Simulation summary

Task: estimate the HSE result for hexagonal BaPtZn(11-20) (space group P6₃/mmc) (8.8 Å slab).
Answer: calculated Eg 0.00 eV